Computed values

Crystal & Symmetry & System & Method & Result \\
\hline
Sr2ZrTaO6 & Fm-3m & on the lattice of Ba2ZrTaO6 & HSEsol+SOC & density of electronic states g(E) within roughly 0.2 eV on either side of the Fermi level 0.177 states/eV per atom \\
tetragonal Ag2 Ba2 Pd2 Sb3 & I-4m2 & - & MS2 & density of electronic states g(E) within roughly 0.2 eV on either side of the Fermi level 0.213 states/eV per atom \\
orthorhombic Co2 Nb1 Ru4 Ti1 & Pmm2 & - & DFT (r2SCAN) & density of electronic states g(E) within roughly 0.2 eV on either side of the Fermi level 1.110 states/eV per atom \\
orthorhombic Ga1 La3 Ru1 & Fmmm & - & r2SCAN-L & density of electronic states g(E) within roughly 0.2 eV on either side of the Fermi level 0.730 states/eV per atom \\
trigonal Ba1 Cu2 Si2 Y1 & P-3m1 & - & DFT (PBEsol) & density of electronic states g(E) within roughly 0.2 eV on either side of the Fermi level 0.444 states/eV per atom \\
AgAl3 & P63/mmc & on the lattice of RuAl3 & DFT (r2SCAN) & density of electronic states g(E) within roughly 0.2 eV on either side of the Fermi level 0.428 states/eV per atom; elastic stiffness coefficient c11 173.0 GPa; elastic stiffness coefficient c12 233.8 GPa; elastic stiffness coefficient c13 101.4 GPa; elastic stiffness coefficient c33 182.1 GPa; elastic stiffness coefficient c44 3.33 GPa \\
Hf2Ti4NiSb & Pm & -0.8% biaxial strain in the (100) plane & hybrid DFT (HSE06) & density of electronic states g(E) within roughly 0.2 eV on either side of the Fermi level 0.625 states/eV per atom; E_strained − E_unstrained 1.673 meV atom⁻¹; direction-averaged in-plane stress σip (positive for tension) -2.000 GPa \\
monoclinic C3 Hf1 N1 Ta4 & Cm & +1% uniaxial deformation along [100], cell otherwise fixed & TPSS & density of electronic states g(E) within roughly 0.2 eV on either side of the Fermi level 0.434 states/eV per atom \\
hexagonal Ni1 P1 W1 & P-62m & -3.6% uniaxial deformation along [0001], cell otherwise fixed & DFT (r2SCAN) & density of electronic states g(E) within roughly 0.2 eV on either side of the Fermi level 0.641 states/eV per atom; E_strained − E_unstrained 18.08 meV atom⁻¹; σ (uniaxial, tension positive) -13.50 GPa \\
tetragonal Ca1 Co1 P2 Rh1 & I-4m2 & - & DFT (r2SCAN) & density of electronic states g(E) within roughly 0.2 eV on either side of the Fermi level 0.450 states/eV per atom; spin polarisation near the Fermi level 26.79 %; largest local magnetic moment (spin contribution) 0.973 μ_B \\
orthorhombic B1 Ni1 Ta1 & Cmcm & - & DFT (r2SCAN) & density of electronic states g(E) within roughly 0.2 eV on either side of the Fermi level 0.324 states/eV per atom \\
tetragonal C1 Hf1 N3 Ti3 & P4/mmm & +4.5% uniaxial deformation along [110], cell otherwise fixed & DFT (PBEsol) & density of electronic states g(E) within roughly 0.2 eV on either side of the Fermi level 0.398 states/eV per atom; E_strained − E_unstrained 31.75 meV atom⁻¹; σ (uniaxial, tension positive) 21.08 GPa \\
monoclinic Ge1 Hf1 Si1 Ti1 & P2_1/m & (001) biaxial strain, ε∥ = +2.4%, ε⊥ = 0 & DFT (r2SCAN) & density of electronic states g(E) within roughly 0.2 eV on either side of the Fermi level 0.395 states/eV per atom; direction-averaged in-plane stress σip (positive for tension) 7.477 GPa \\
tetragonal C1 Fe2 Sn1 W1 & P4/mmm & (001) biaxial strain, ε = +2% & optB86b-vdW+SOC & density of electronic states g(E) within roughly 0.2 eV on either side of the Fermi level 0.655 states/eV per atom; largest local magnetic moment (spin contribution) 1.831 μ_B; max. abs. orbital moment on a single atom 0.079 μ_B \\
FeCo5Al4 & P4/mmm & at 5 GPa & MN15-L & density of electronic states g(E) within roughly 0.2 eV on either side of the Fermi level 0.295 states/eV per atom; spin polarisation near the Fermi level 8.55 %; largest local magnetic moment (spin contribution) 3.066 μ_B \\
Hf2ZrTiN4 & C2/m & +1.5% biaxial strain in the (100) plane & DFT (r2SCAN) & density of electronic states g(E) within roughly 0.2 eV on either side of the Fermi level 0.369 states/eV per atom; E_strained − E_unstrained 7.407 meV atom⁻¹; direction-averaged in-plane stress σip (positive for tension) 7.282 GPa \\